compound & symmetry & theory & rate of change of the HSE06 band gap with pressure [meV per GPa] & HSE06 band gap volume deformation potential [eV] \\
\hline
RbBaGaThTe$_{5}$ & #36 & HSE06, on r2SCAN+rVV10's cells & -30 & 0.65 \\
Rb$_{5}$S$_{2}$Cl & #62 & HSE06, on r2SCAN+rVV10's cells & 294 & -2.83 \\
PbPtF6 & R-3m & HSE06, on r2SCAN's cells & -19 & 1.30 \\
Ba$_{2}$OI$_{2}$ & #72 & HSE06, on r2SCAN+rVV10's cells & -135 & 3.69 \\
tetragonal CsAgCl$_{2}$ & - & HSE06, on r2SCAN+rVV10's cells & 117 & -2.65 \\
ordered Cs$_{2}$CdTe$_{0.5}$Se$_{1.5}$ & #8 & HSE06, on r2SCAN+rVV10's cells & 149 & -2.92 \\
Sr2Re6S11 & R-3c & HSE06, on r2SCAN's cells & -60 & 3.62 \\
ordered RbNa$_{0.5}$Li$_{0.5}$Te & #49 & HSE06, on r2SCAN+rVV10's cells & 173 & -3.35 \\
thallium vanadium fluoride TlVF$_{6}$ & #148 & HSE06, on r2SCAN's cells & -149 & 1.89 \\
cesium copper bromide CsCuBr$_{2}$ & #63 & HSE06, on r2SCAN+rVV10's cells & 116 & -2.66 \\